Relaxed structures from a DFT study of these cases:
- (benzene)(1,3-cyclohexadiene)ruthenium adsorbed on a full inhibitor layer of butanethiol (bound by BuSH → C4H9S* + ½ H2; 6.1 per nm²) on bare Cu(111)
- the reaction Ru(C6H6)(chd) → C12H13Ru* + H* (by C-H scission; Ru(C6H6)(chd) = (benzene)(1,3-cyclohexadiene)ruthenium) at a full inhibitor layer of butanethiol (bound by BuSH → C4H9S* + ½ H2; 6.1 per nm²) on bare Cu(111)
- the reaction [C4H9S]* + Ru(C6H6)(chd) → [C4H9S]Ru(C6H6)* + chd (Ru(C6H6)(chd) = (benzene)(1,3-cyclohexadiene)ruthenium) at a full inhibitor layer of butanethiol (bound by BuSH → C4H9S* + ½ H2; 6.1 per nm²) on bare Cu(111)
- (benzene)(1,3-cyclohexadiene)ruthenium adsorbed on a full inhibitor layer of butanethiol (bound by BuSH → C4H9S* + ½ H2; 6.1 per nm²), less one molecule per cell, on bare Cu(111)
- the reaction Ru(C6H6)(chd) → C12H13Ru* + H* (by C-H scission; Ru(C6H6)(chd) = (benzene)(1,3-cyclohexadiene)ruthenium) at a full inhibitor layer of butanethiol (bound by BuSH → C4H9S* + ½ H2; 6.1 per nm²), less one molecule per cell, on bare Cu(111)
- the reaction [C4H9S]* + Ru(C6H6)(chd) → [C4H9S]Ru(C6H6)* + chd (Ru(C6H6)(chd) = (benzene)(1,3-cyclohexadiene)ruthenium) at a full inhibitor layer of butanethiol (bound by BuSH → C4H9S* + ½ H2; 6.1 per nm²), less one molecule per cell, on bare Cu(111)

They can include metastable forms and reference structures, such as a clean host or a free molecule. Learned potentials proposed many of the starting structures, and made any amorphous part.

A slab (C44Cu108H86RuS8), relaxed in r2SCAN+rVV10 with the first 54 atoms held:
247
Lattice="13.0813 0 0 -6.5407 11.3288 0 0 0 32.5" pbc="T T F"
Cu 2.907 0 6
Cu 7.267 0 6
Cu 11.628 0 6
Cu 0.727 1.259 6
Cu 5.087 1.259 6
Cu 9.448 1.259 6
Cu -1.454 2.518 6
Cu 2.907 2.518 6
Cu 7.267 2.518 6
Cu 0.727 3.776 6
Cu 5.087 3.776 6
Cu 9.448 3.776 6
Cu -1.454 5.035 6
Cu 2.907 5.035 6
Cu 7.267 5.035 6
Cu -3.634 6.294 6
Cu 0.727 6.294 6
Cu 5.087 6.294 6
Cu -1.454 7.553 6
Cu 2.907 7.553 6
Cu 7.267 7.553 6
Cu -3.634 8.811 6
Cu 0.727 8.811 6
Cu 5.087 8.811 6
Cu -5.814 10.07 6
Cu -1.453 10.07 6
Cu 2.907 10.07 6
Cu 1.454 0 8.056
Cu 5.814 0 8.056
Cu 10.174 0 8.056
Cu -0.727 1.259 8.056
Cu 3.634 1.259 8.056
Cu 7.994 1.259 8.056
Cu 1.454 2.518 8.056
Cu 5.814 2.518 8.056
Cu 10.174 2.518 8.056
Cu -0.727 3.776 8.056
Cu 3.634 3.776 8.056
Cu 7.994 3.776 8.056
Cu -2.907 5.035 8.056
Cu 1.454 5.035 8.056
Cu 5.814 5.035 8.056
Cu -0.727 6.294 8.056
Cu 3.634 6.294 8.056
Cu 7.994 6.294 8.056
Cu -2.907 7.553 8.056
Cu 1.454 7.553 8.056
Cu 5.814 7.553 8.056
Cu -5.087 8.811 8.056
Cu -0.727 8.811 8.056
Cu 3.634 8.811 8.056
Cu -2.907 10.07 8.056
Cu 1.454 10.07 8.056
Cu 5.814 10.07 8.056
Cu 2.172 1.249 10.136
Cu 6.53 1.244 10.131
Cu 10.888 1.246 10.136
Cu -0.008 2.503 10.072
Cu 4.36 2.525 10.112
Cu 8.719 2.521 10.1
Cu 2.184 3.749 10.089
Cu 6.525 3.746 10.103
Cu 10.894 3.749 10.096
Cu -0.035 5.024 10.083
Cu 4.358 5.024 10.101
Cu 8.72 5.024 10.105
Cu -2.189 6.3 10.094
Cu 2.184 6.3 10.088
Cu 6.524 6.302 10.102
Cu -0.007 7.545 10.074
Cu 4.36 7.524 10.114
Cu 8.72 7.527 10.1
Cu -2.191 8.804 10.135
Cu 2.172 8.802 10.135
Cu 6.53 8.805 10.132
Cu -4.359 10.065 10.089
Cu 0.004 10.063 10.101
Cu 4.366 10.067 10.091
Cu -2.175 11.313 10.092
Cu 2.183 11.314 10.092
Cu 6.545 11.314 10.1
Cu 5.089 1.276 12.14
Cu 9.454 1.265 12.145
Cu -1.432 2.567 12.146
Cu 0.725 3.802 12.085
Cu -1.448 5.026 12.123
Cu 2.864 5.026 12.092
Cu 7.28 5.025 12.068
Cu 0.725 6.249 12.084
Cu -1.434 7.483 12.142
Cu 7.268 7.471 12.15
Cu -3.628 8.789 12.142
Cu 5.085 8.777 12.143
Cu -5.805 10.118 12.137
Cu -1.442 10.113 12.147
Cu 2.917 10.115 12.128
Cu -3.624 11.267 12.127
Cu 0.737 11.262 12.137
Cu 5.098 11.266 12.147
Cu 0.73 1.288 12.151
Cu 2.879 2.601 12.181
Cu 7.27 2.579 12.154
Cu 9.468 3.749 12.173
Cu 5.094 3.777 12.203
Cu -3.614 6.301 12.177
Cu 5.094 6.274 12.203
Cu 2.879 7.451 12.179
Cu 0.731 8.764 12.152
S 3.552 1.245 13.88
S 7.916 1.257 13.894
S 12.284 1.253 13.913
S -0.795 8.796 13.911
S 3.534 8.805 13.884
S 7.912 8.791 13.887
S 10.033 5.021 14.017
S 5.005 5.026 14.104
H -0.933 4.138 14.826
H 7.165 4.149 14.785
H -0.934 5.917 14.803
H 7.154 5.92 14.791
C -1.516 5.031 15.073
C 6.581 5.03 15.07
H 5.406 0.532 15.231
H 5.212 2.297 15.248
H 5.247 7.781 15.212
H -3.32 9.54 15.234
H 5.367 9.553 15.245
H 1.03 0.437 15.255
H 9.755 0.503 15.251
C 4.683 1.344 15.339
H 0.929 2.202 15.309
H 9.603 2.271 15.27
H -3.492 7.774 15.269
H 0.921 7.872 15.335
C -4.035 8.721 15.347
C 4.679 8.708 15.332
H 1.019 9.636 15.253
C 0.345 1.28 15.374
C 9.05 1.331 15.356
C 0.335 8.794 15.382
C -1.917 5.058 16.534
H 3.311 0.313 16.624
H 7.671 0.314 16.646
H 12.017 0.275 16.636
C 3.896 1.242 16.631
C 8.251 1.245 16.642
C 6.286 5.023 16.56
C 3.899 8.735 16.632
C -4.832 8.824 16.633
H -5.384 9.772 16.644
H -1.093 9.815 16.606
C -0.459 1.19 16.657
H 11.91 2.023 16.704
H 3.172 2.063 16.688
H 7.517 2.058 16.676
H -2.573 5.919 16.709
H 3.218 7.876 16.67
H 7.492 8.032 16.659
H -1.188 8.07 16.714
C -0.481 8.906 16.654
H 3.267 9.632 16.66
H 5.691 4.137 16.814
H 10.564 4.169 16.766
H 5.66 5.889 16.812
H 8.187 4.188 17.114
H 8.151 5.933 17.122
H -0.115 6.007 17.226
H -0.087 4.256 17.344
C 7.565 5.047 17.39
C -0.728 5.135 17.485
H 1.166 0.394 17.824
H 5.575 0.497 17.751
H 9.881 0.492 17.828
H 5.441 7.823 17.825
C 4.819 8.724 17.849
H -3.173 9.509 17.817
H 5.517 9.566 17.779
H 1.115 9.753 17.82
C 0.418 1.191 17.906
C 4.797 1.261 17.862
C 9.14 1.298 17.881
H 5.326 2.22 17.912
H 9.714 2.233 17.873
H -3.405 7.778 17.857
C -3.944 8.733 17.87
C 0.38 8.947 17.915
H 0.987 2.126 17.957
H 0.963 8.021 17.995
H 1.878 4.912 18.812
C 7.294 5.032 18.887
C -1.183 5.232 18.937
H 3.498 0.078 19.137
H -1.876 6.069 19.066
H -1.079 10.042 19.087
H 12.123 0.073 19.16
H 7.797 0.253 19.231
C -0.389 1.006 19.184
C 4.024 1.037 19.153
C 8.354 1.192 19.181
H 6.726 4.142 19.169
H -1.714 4.324 19.241
H 4.277 5.419 19.212
H 6.704 5.903 19.189
C 4.063 8.786 19.168
C -4.721 8.864 19.173
C -0.453 9.152 19.174
H 3.434 9.68 19.225
H -5.246 9.822 19.224
H 3.279 1.819 19.301
H 11.974 1.821 19.317
H 7.631 2.006 19.269
H 3.413 7.916 19.293
H 7.612 8.074 19.262
H -1.113 8.3 19.352
H 8.22 5.04 19.467
H -0.349 5.386 19.625
C 2.386 4.464 19.659
C 3.747 4.759 19.888
H 4.686 1.041 20.023
H -4.058 8.799 20.039
H 4.753 8.809 20.016
H 0.259 0.979 20.063
H 9.015 1.234 20.05
H 0.175 9.274 20.058
H 0.619 3.395 20.367
C 1.662 3.617 20.545
H 1.432 7.567 20.489
C 4.384 4.265 21.055
H 5.413 4.532 21.265
C 1.457 7.141 21.489
H -0.657 6.794 21.551
C 2.332 3.075 21.67
Ru 2.522 5.279 21.714
C 3.689 3.383 21.923
H 3.501 7.948 21.883
C 0.13 7.146 22.222
C 2.671 7.34 22.226
H 1.784 2.461 22.375
H -0.14 8.176 22.495
H 4.175 2.999 22.811
H -0.484 5.417 23.389
C 2.755 6.552 23.409
C 0.215 6.255 23.469
C 1.618 5.708 23.627
H 3.656 6.523 24.013
H 1.728 4.951 24.402
H -0.075 6.811 24.371

A slab (C44Cu108H86RuS8), relaxed in r2SCAN+rVV10 with the first 54 atoms held:
247
Lattice="13.0813 0 0 -6.5407 11.3288 0 0 0 32.5" pbc="T T F"
Cu 2.907 0 6
Cu 7.267 0 6
Cu 11.628 0 6
Cu 0.727 1.259 6
Cu 5.087 1.259 6
Cu 9.448 1.259 6
Cu -1.454 2.518 6
Cu 2.907 2.518 6
Cu 7.267 2.518 6
Cu 0.727 3.776 6
Cu 5.087 3.776 6
Cu 9.448 3.776 6
Cu -1.454 5.035 6
Cu 2.907 5.035 6
Cu 7.267 5.035 6
Cu -3.634 6.294 6
Cu 0.727 6.294 6
Cu 5.087 6.294 6
Cu -1.454 7.553 6
Cu 2.907 7.553 6
Cu 7.267 7.553 6
Cu -3.634 8.811 6
Cu 0.727 8.811 6
Cu 5.087 8.811 6
Cu -5.814 10.07 6
Cu -1.453 10.07 6
Cu 2.907 10.07 6
Cu 1.454 0 8.056
Cu 5.814 0 8.056
Cu 10.174 0 8.056
Cu -0.727 1.259 8.056
Cu 3.634 1.259 8.056
Cu 7.994 1.259 8.056
Cu 1.454 2.518 8.056
Cu 5.814 2.518 8.056
Cu 10.174 2.518 8.056
Cu -0.727 3.776 8.056
Cu 3.634 3.776 8.056
Cu 7.994 3.776 8.056
Cu -2.907 5.035 8.056
Cu 1.454 5.035 8.056
Cu 5.814 5.035 8.056
Cu -0.727 6.294 8.056
Cu 3.634 6.294 8.056
Cu 7.994 6.294 8.056
Cu -2.907 7.553 8.056
Cu 1.454 7.553 8.056
Cu 5.814 7.553 8.056
Cu -5.087 8.811 8.056
Cu -0.727 8.811 8.056
Cu 3.634 8.811 8.056
Cu -2.907 10.07 8.056
Cu 1.454 10.07 8.056
Cu 5.814 10.07 8.056
Cu 2.174 1.235 10.12
Cu 6.522 1.245 10.128
Cu 10.893 1.254 10.112
Cu -0.001 2.527 10.102
Cu 4.349 2.505 10.088
Cu 8.71 2.512 10.073
Cu 2.159 3.758 10.13
Cu 6.54 3.765 10.089
Cu 10.89 3.775 10.111
Cu 4.355 5.024 10.103
Cu 8.691 5.037 10.101
Cu -2.181 6.282 10.098
Cu 2.177 6.296 10.098
Cu 6.53 6.295 10.091
Cu -0.002 7.532 10.088
Cu 4.356 7.535 10.097
Cu 8.726 7.535 10.099
Cu -2.187 8.803 10.133
Cu 2.163 8.805 10.132
Cu 6.526 8.807 10.123
Cu -4.36 10.063 10.105
Cu -0.001 10.06 10.113
Cu 4.353 10.066 10.075
Cu -6.53 11.309 10.094
Cu -2.176 11.3 10.119
Cu 2.179 11.315 10.094
Cu -0.01 4.987 10.177
Cu 0.702 1.244 12.138
Cu 9.46 1.28 12.125
Cu -1.463 2.618 12.123
Cu 7.242 2.578 12.122
Cu 5.069 3.727 12.103
Cu 9.388 3.755 12.085
Cu 2.93 5.063 12.096
Cu 7.251 5.054 12.15
Cu 0.75 6.264 12.121
Cu 9.443 6.299 12.149
Cu -1.433 7.507 12.116
Cu 7.271 7.528 12.114
Cu 5.091 8.806 12.132
Cu 2.908 10.133 12.129
Cu 0.733 11.285 12.143
Cu 5.102 11.261 12.091
Cu 5.094 1.242 12.163
Cu 2.928 2.538 12.16
Cu -1.416 5.061 12.217
Cu 5.092 6.35 12.155
Cu 2.904 7.511 12.168
Cu -3.598 8.783 12.155
Cu 0.753 8.767 12.178
Cu -5.799 10.091 12.172
Cu -1.436 10.087 12.198
Cu -3.622 11.271 12.16
Cu 0.766 3.804 12.488
H 1.495 2.407 12.985
S 12.053 1.231 13.84
S 7.987 1.389 13.876
S 10.089 5.042 13.921
S 5.774 5.078 13.91
S -4.994 8.897 13.948
S 3.619 8.919 13.906
S 3.712 1.296 13.988
S -0.644 8.937 13.981
H 3.316 4.505 14.202
C 1.135 4.505 14.314
C 2.436 4.999 14.612
H 9.76 2.428 15.131
H -0.857 4.518 15.094
H 5.454 9.893 15.127
H 0.447 10.764 15.111
H 0.694 0.222 15.167
H 0.79 1.999 15.223
H 5.452 2.405 15.217
C 0.114 4.986 15.162
C 0.112 1.141 15.278
H 7.142 6.453 15.298
H -2.144 6.786 15.325
H 5.421 8.135 15.298
H -3.021 8.895 15.336
C 4.806 9.039 15.332
H 1.306 9.256 15.335
H -3.769 10.493 15.273
H 5.515 0.653 15.423
H 9.655 0.684 15.416
C 4.852 1.516 15.425
C 9.075 1.608 15.355
H 7.656 4.757 15.351
C 6.792 5.423 15.406
C 2.623 6.178 15.373
C -3.971 9.427 15.405
C 0.317 9.711 15.364
C -2.966 6.081 15.457
H 3.612 6.604 15.462
H 9.185 6.647 15.455
C 0.263 6.161 15.943
C 1.503 6.818 15.952
H 11.619 0.364 16.528
H -0.56 6.559 16.513
H 1.616 7.724 16.521
C 12.372 1.157 16.552
C 8.269 1.849 16.615
H 11.825 2.105 16.607
H 7.761 2.819 16.554
C 4.06 9.17 16.647
H 3.472 10.097 16.647
H 7.475 1.103 16.683
C 4.083 1.628 16.733
H 3.508 2.56 16.736
H 5.622 4.201 16.728
H 9.406 4.524 16.738
H -1.934 4.622 16.688
C -2.842 5.231 16.712
C 6.007 5.225 16.692
H 5.128 5.877 16.702
H 8.091 8.066 16.71
H 3.341 8.357 16.735
C -4.714 9.125 16.688
C -0.393 9.508 16.69
H 7.422 9.673 16.691
H -1.279 10.15 16.732
H 3.348 0.817 16.791
H -0.775 8.485 16.751
Ru 1.739 4.894 16.894
H 0.758 0.094 17.708
H 0.922 1.823 17.678
H 5.675 0.656 17.764
C 0.19 1.027 17.767
H 9.914 2.555 17.811
H 7.767 4.856 17.845
H 7.289 6.532 17.788
H 5.704 9.935 17.804
H 9.674 0.828 17.878
C 5.044 1.533 17.922
C 9.14 1.784 17.868
H 5.731 2.386 17.901
C 6.899 5.516 17.896
H 5.543 8.197 17.864
H -2.966 8.899 17.916
H 1.373 9.117 17.866
C 4.969 9.131 17.87
C -3.903 9.462 17.936
C 0.494 9.766 17.907
H -3.618 10.517 17.906
H 0.889 10.785 17.874
C -2.839 6.068 17.989
H -3.691 6.748 17.981
H -1.948 6.707 18.002
H 3.544 6.57 18.152
H 4.101 4.114 18.294
C 3.107 4.496 18.471
C 2.766 5.881 18.474
H 2.099 2.574 18.64
C 1.983 3.646 18.64
H -0.158 3.719 18.632
C 0.733 4.335 18.719
C -0.532 1.105 19.105
C 8.36 1.94 19.166
H 11.909 1.988 19.163
H 7.794 2.875 19.184
C -4.647 9.175 19.235
C 4.195 9.254 19.176
C -0.247 9.534 19.216
H 3.597 10.17 19.195
H 11.912 0.236 19.269
H 3.65 0.65 19.346
H 7.643 1.127 19.302
C 4.426 1.421 19.312
H -2.049 4.513 19.285
H 9.278 4.654 19.323
C -2.876 5.225 19.257
C 6.259 5.384 19.271
H -0.303 6.098 19.349
H 1.543 7.446 19.28
H 8.125 8.128 19.295
H 3.511 8.417 19.314
H -0.604 8.501 19.283
H -5.548 9.786 19.322
H -1.118 10.186 19.298
H 5.397 6.044 19.384
H 5.919 4.365 19.467
C 1.829 6.422 19.533
H 3.977 2.353 19.649
C 0.586 5.533 19.636
H 0.178 1.159 19.934
H 5.191 1.147 20.043
H 9.031 1.942 20.028
H 6.983 5.642 20.049
H 4.868 9.278 20.036
H -4.018 9.384 20.103
H 0.396 9.718 20.08
H -2.805 5.849 20.15
H 2.355 6.483 20.495
H 0.418 5.203 20.67

A slab (C44Cu108H86RuS8), relaxed in r2SCAN+rVV10 with the first 54 atoms held:
247
Lattice="13.0813 0 0 -6.5407 11.3288 0 0 0 32.5" pbc="T T F"
Cu 2.907 0 6
Cu 7.267 0 6
Cu 11.628 0 6
Cu 0.727 1.259 6
Cu 5.087 1.259 6
Cu 9.448 1.259 6
Cu -1.454 2.518 6
Cu 2.907 2.518 6
Cu 7.267 2.518 6
Cu 0.727 3.776 6
Cu 5.087 3.776 6
Cu 9.448 3.776 6
Cu -1.454 5.035 6
Cu 2.907 5.035 6
Cu 7.267 5.035 6
Cu -3.634 6.294 6
Cu 0.727 6.294 6
Cu 5.087 6.294 6
Cu -1.454 7.553 6
Cu 2.907 7.553 6
Cu 7.267 7.553 6
Cu -3.634 8.811 6
Cu 0.727 8.811 6
Cu 5.087 8.811 6
Cu -5.814 10.07 6
Cu -1.453 10.07 6
Cu 2.907 10.07 6
Cu 1.454 0 8.056
Cu 5.814 0 8.056
Cu 10.174 0 8.056
Cu -0.727 1.259 8.056
Cu 3.634 1.259 8.056
Cu 7.994 1.259 8.056
Cu 1.454 2.518 8.056
Cu 5.814 2.518 8.056
Cu 10.174 2.518 8.056
Cu -0.727 3.776 8.056
Cu 3.634 3.776 8.056
Cu 7.994 3.776 8.056
Cu -2.907 5.035 8.056
Cu 1.454 5.035 8.056
Cu 5.814 5.035 8.056
Cu -0.727 6.294 8.056
Cu 3.634 6.294 8.056
Cu 7.994 6.294 8.056
Cu -2.907 7.553 8.056
Cu 1.454 7.553 8.056
Cu 5.814 7.553 8.056
Cu -5.087 8.811 8.056
Cu -0.727 8.811 8.056
Cu 3.634 8.811 8.056
Cu -2.907 10.07 8.056
Cu 1.454 10.07 8.056
Cu 5.814 10.07 8.056
Cu 2.17 1.238 10.111
Cu 6.513 1.255 10.108
Cu 10.897 1.258 10.118
Cu 0.003 2.535 10.107
Cu 4.335 2.503 10.084
Cu 8.709 2.513 10.082
Cu 2.165 3.762 10.133
Cu 6.543 3.759 10.1
Cu 10.902 3.767 10.116
Cu 4.35 5.029 10.104
Cu 8.704 5.032 10.091
Cu -2.175 6.283 10.086
Cu 2.177 6.295 10.106
Cu 6.53 6.286 10.097
Cu 0.004 7.529 10.098
Cu 4.365 7.529 10.108
Cu 8.719 7.537 10.097
Cu -2.194 8.799 10.127
Cu 2.169 8.809 10.129
Cu 6.524 8.804 10.122
Cu -4.365 10.06 10.1
Cu -0.007 10.053 10.09
Cu 4.363 10.077 10.09
Cu -2.183 11.306 10.109
Cu 2.18 11.327 10.092
Cu 6.547 11.312 10.108
Cu 0 4.994 10.179
Cu 0.7 1.258 12.139
Cu 9.481 1.302 12.135
Cu 5.048 3.732 12.073
Cu 9.417 3.753 12.088
Cu 7.3 5.034 12.132
Cu 2.925 5.06 12.117
Cu -3.634 6.319 12.117
Cu -1.435 7.509 12.11
Cu 7.252 7.516 12.113
Cu 5.079 8.803 12.134
Cu 2.895 10.173 12.115
Cu -3.648 11.279 12.143
Cu 0.695 11.302 12.081
Cu 5.118 11.306 12.142
Cu 5.081 1.259 12.152
Cu 2.908 2.529 12.178
Cu 7.237 2.54 12.161
Cu -1.423 2.605 12.153
Cu -1.415 5.058 12.189
Cu 0.753 6.272 12.156
Cu 5.101 6.298 12.202
Cu 2.912 7.511 12.155
Cu -3.61 8.794 12.158
Cu 0.745 8.789 12.18
Cu -5.816 10.098 12.174
Cu -1.462 10.111 12.16
Cu 0.771 3.83 12.539
H 1.46 2.409 13.023
S 8.09 1.401 13.905
S 5.975 5.008 13.93
S -2.952 5.149 13.899
S -5.033 8.89 13.932
S -0.743 8.961 13.935
S 3.552 8.975 13.867
S 3.757 1.276 13.989
S 11.836 1.284 13.969
C 1.288 4.746 14.246
H 3.419 4.247 14.296
C 2.655 4.946 14.625
H -0.684 5.313 14.852
H 5.442 10.034 14.881
H 0.857 1.902 15.045
C 0.364 5.537 14.973
H 0.392 10.744 15.095
H 9.719 2.595 15.203
H 0.429 0.198 15.294
C 0.042 1.221 15.297
H 5.261 2.595 15.319
H -1.945 6.848 15.279
C 4.728 9.304 15.257
H -4.101 10.595 15.344
H 5.683 0.881 15.375
C 4.857 1.586 15.443
C 8.664 2.372 15.369
H 8.102 3.307 15.351
H 7.773 5.649 15.369
C 3.065 6.094 15.354
C -2.829 6.22 15.405
H -3.7 6.875 15.383
H 5.261 8.364 15.402
H -3.12 9.129 15.374
H 1.112 9.18 15.4
C -4.141 9.509 15.437
C 0.164 9.712 15.36
C 6.692 5.723 15.481
H 4.115 6.3 15.505
H 6.433 6.783 15.492
C 0.739 6.661 15.757
C 2.1 6.992 15.858
H -0.012 7.261 16.242
H 2.412 7.853 16.424
H 2.961 9.741 16.444
H 8.985 0.638 16.581
H 11.392 1.446 16.566
C -0.605 1.581 16.634
C 8.438 1.584 16.643
H -2.004 4.608 16.57
C 4.05 9.761 16.55
H 3.558 0.462 16.719
H 7.38 1.324 16.725
C 4.068 1.428 16.733
H 6.602 3.983 16.736
H 9.349 4.82 16.743
H 5.125 4.922 16.738
C 6.216 5.008 16.735
C -2.789 5.367 16.658
H 8.146 7.962 16.703
H -1.215 8.669 16.659
C -4.858 9.054 16.692
H 7.195 9.425 16.666
C -0.616 9.586 16.661
H -1.342 10.398 16.742
H 4.299 10.807 16.738
H 3.285 2.191 16.76
H -0.441 2.645 16.822
Ru 1.779 5.05 16.76
H 4.175 7.865 17.526
H 6.203 11.019 17.601
H 1.014 8.731 17.749
C 4.472 8.896 17.733
C -0.083 0.736 17.792
H 1.01 0.766 17.806
H 9.931 2.587 17.832
H 5.564 8.878 17.788
H 5.755 0.753 17.874
C 8.865 2.346 17.894
H 8.347 3.309 17.922
H 7.768 5.924 17.902
C -2.56 6.207 17.912
H -1.53 6.578 17.895
H -3.206 7.089 17.874
C 0.312 9.563 17.873
H 0.92 10.474 17.886
C 4.959 1.496 17.975
H 5.471 2.464 18.012
C 6.691 5.745 17.987
H 6.229 6.737 18.01
H -3.129 9.208 17.967
C -4.174 9.531 17.97
H -4.15 10.621 17.971
H 1.515 2.533 18.082
H 3.824 3.671 18.162
C 1.624 3.584 18.298
H -0.455 4.125 18.253
C 2.904 4.204 18.345
H 3.785 6.148 18.348
C 0.541 4.508 18.457
C 2.849 5.621 18.517
H 2.823 9.406 19.05
C -0.636 1.151 19.149
H 11.353 1.151 19.139
C 3.912 9.339 19.075
H 9.067 0.605 19.176
C 8.577 1.582 19.179
C -2.821 5.457 19.213
H -1.01 8.484 19.21
C -4.861 9.042 19.238
C -0.413 9.4 19.201
H 3.762 0.257 19.296
C 4.227 1.245 19.289
H 7.505 1.409 19.304
H 6.88 4.036 19.324
H -2.198 4.565 19.298
C 6.401 5.018 19.295
H 9.219 5.135 19.282
H 1.809 7.305 19.313
H 8.195 7.95 19.282
H 7.189 9.399 19.292
H -0.311 2.155 19.422
H 5.33 4.868 19.44
H -1.087 10.235 19.394
H 4.299 10.319 19.356
H 3.441 1.977 19.469
H -0.211 6.233 19.503
C 0.608 5.519 19.589
C 1.953 6.249 19.557
H 12.773 0.468 19.937
H 4.182 8.635 19.866
H 0.293 9.343 20.032
H 4.919 1.288 20.134
H 8.932 2.13 20.056
H 6.773 5.59 20.148
H -2.613 6.089 20.08
H -4.341 9.399 20.131
H 2.446 6.229 20.539
H 0.464 5.006 20.55
